Rb2PtS2 (Cmc21) by r2SCAN+rVV10 => atomization energy per atom with SOC 3.73 eV per atom
CaCuPtO4 (C2/c) by r2SCAN meta-GGA => atomization energy per atom with SOC 4.67 eV per atom
Na2OsF6 (P-31m) by r2SCAN meta-GGA => atomization energy per atom with SOC 4.13 eV per atom
(O2)PtF6 (R-3) by r2SCAN+rVV10 => atomization energy per atom with SOC 2.90 eV per atom
WO3 (Pm) by r2SCAN meta-GGA => atomization energy per atom with SOC 6.27 eV per atom [observed: WO3 (P21/c): cohesive energy = 2439.8 kJ/mol, or 6.3217 eV per atom (enthalpy of atomisation at 298.15 K)]
MgHfO3 (R-3) by r2SCAN meta-GGA => atomization energy per atom with SOC 6.66 eV per atom
PtS4F (P-1) by r2SCAN+rVV10 => atomization energy per atom with SOC 3.56 eV per atom
Cu2Pt(NH3)2(CN)6 (P-3m1) by r2SCAN+rVV10 => atomization energy per atom with SOC 4.80 eV per atom
Rb2NiWS4 (Fddd) by r2SCAN+rVV10 => atomization energy per atom with SOC 4.38 eV per atom
hexagonal WSi2 by r2SCAN meta-GGA => atomization energy per atom with SOC 5.85 eV per atom
LiOsCl6 (C2/m) by r2SCAN+rVV10 => atomization energy per atom with SOC 3.22 eV per atom
C28H26Cl6N4Pt (P-1) by r2SCAN+rVV10 => atomization energy per atom with SOC 4.92 eV per atom
MgWO4 (C2/c) by r2SCAN meta-GGA => atomization energy per atom with SOC 6.00 eV per atom
Mn2Os(CN)6 (P-31m) by r2SCAN meta-GGA => atomization energy per atom with SOC 5.95 eV per atom
Na6IrO6(O2) (P-1) by r2SCAN meta-GGA => atomization energy per atom with SOC 3.67 eV per atom
Rb3TaH8 (C2/c) by r2SCAN meta-GGA => atomization energy per atom with SOC 2.64 eV per atom